First-principles data

compound  space group  system  functional  remark  result  experimental value
CdO (cadmium(II) oxide)  No. 223  (110) slab, 8.8 Å thick film  r²SCAN  -  surface energy γ 0.58 J m⁻²  CdO (Fm-3m): mean surface energy = 0.5 J/m² (rough surface enthalpy from heat of dissolution of powder, heat of solution calorimetry)
In₄As₃PS₄  No. 8  -  PBEsol  -  As–neighbour distance averaged over the 3 closest atoms 2.558 Å; P–neighbour distance averaged over the 3 closest atoms 2.456 Å  -
Zr3Ti2Ag  P4/mmm  -  PBEsol  -  density of states N(E) averaged over approximately EF ± 0.4 eV 1.116 states/eV per atom  -
PbCa₂I₆  No. 162  neutral I vacancy defect, 27 atoms/cell  r2SCAN+D3(BJ)  -  net spin magnetisation per cell 1 μ_B; largest atomic spin magnetic moment 0.348 μ_B  -
Ga₂Ni₄La₃  No. 12  substitutional Al impurity at the Ga site, 1/6 substitution  r²SCAN  -  lattice constant a 10.30 Å; b-axis lattice constant 4.230 Å; c lattice constant 8.183 Å; ⟨d⟩ from the doped site to its 5 NNs 2.471 Å; per-atom volume change ΔV/V0 0.268 %  -
InRh₂Y₂  No. 12  substitutional La impurity at the Y site, 1/12 substitution  HISS  -  density of states N(E) averaged over approximately EF ± 0.4 eV 0.459 states/eV per atom  -
VW₃S₇Se  No. 6  -  r²SCAN  -  density of states N(E) averaged over approximately EF ± 0.4 eV 0.272 states/eV per atom  -
(100)-oriented NaRbSe surface  No. 129  7.2 Å thick film  HSE06  -  theoretical Eg^dir 2.340 eV  -
(11-20)-oriented Pt₆Ba₂SiAs surface  No. 166  13.4 Å thick film  PBEsol  -  density of states N(E) averaged over approximately EF ± 0.2 eV 0.343 states/eV per atom  -
Pd₂YSr  No. 6  -  optB88-vdW  doubtful: it includes the strain energy of another functional's geometry  mixing energy relative to YPd and SrPd in the Cmcm structure 54.42 meV/atom  -
Ag₂La₅Sb  No. 140  substitutional Li impurity at the Ag site, 1/8 substitution  vdW-DF2  doubtful: it includes the strain energy of another functional's geometry  ΔE_sub 0.95 eV  -
Ga2SeS  R-3m  neutral Ga vacancy (next to 1 Ga and 3 Se), 32-atom cell, from the pure elements  HSE06+D3(BJ)  doubtful: it includes the strain energy of another functional's geometry  defect formation energy 3.20 eV  -
Ga₄Au₃AgZr₂Mg₄  No. 6  -  r²SCAN  -  Au–neighbour distance averaged over the 11 closest atoms 2.898 Å; Ag–neighbour distance averaged over the 11 closest atoms 2.901 Å  -
ordered BeSe₀.₂₅Te₀.₇₅  No. 115  substitutional P impurity at the Te site (site 1 of 2), 1/24 substitution  LDA  doubtful: it includes the strain energy of another functional's geometry  ΔE_sub 0.85 eV  -
(010)-oriented Ag₂Sr₂Ge surface  No. 15  6.0 Å thick film  PBEsol  -  theoretical VBM–CBM gap 0.00 eV  -
WV₂CrN₄  No. 187  substitutional S impurity at the N site (next to 3 V and 3 W), 1/16 substitution  vdW-DF-cx  doubtful: it includes the strain energy of another functional's geometry  ΔE_sub 3.39 eV  -
Ge3Si5C6  P1  N substituting for C (site 6 of 6), 1 in 12  HSE06  doubtful: the cell isn't fully relaxed  density of states N(E) averaged over approximately EF ± 0.4 eV 0.057 states/eV per atom  -
Ti4PtZn  -  (101) film, about 9 Å thick  PBEsol  -  workfunction 3.29 eV  -
Zr₅P₂S₄  No. 166  neutral S vacancy defect (6-fold site), relative to the pure elements, supercell of 33 atoms  HSE06+D3(BJ)  doubtful: it includes the strain energy of another functional's geometry  defect formation energy 5.45 eV  -
ordered Hf₀.₇₅Ti₀.₂₅S₁.₂₅Se₀.₇₅  No. 8  substitutional Sb impurity at the Se site (next to 2 Hf and 1 Ti), 1/9 substitution  optB88-vdW  doubtful: it includes the strain energy of another functional's geometry  ΔE_sub 2.41 eV  -
In3Ga5P2As6  P1  neutral As-on-P antisite (site 1 of 2), 32-atom cell, from the pure elements  r2SCAN+SOC  doubtful: it includes the strain energy of another functional's geometry  defect formation energy 0.07 eV  -
(11-20)-oriented Ti₄SiC₂As surface  No. 187  7.7 Å thick film  LDA  -  density of states N(E) averaged over approximately EF ± 0.2 eV 0.479 states/eV per atom  -
(110)-oriented AuSb surface  No. 225  6.0 Å thick film  LDA  doubtful: it includes the strain energy of another functional's geometry  surface energy γ 0.78 J m⁻²  -
MnCa₂I₆  No. 162  nanosheet, 1-layer slab  PBEsol+DMFT  -  theoretical VBM–CBM gap 4.29 eV  -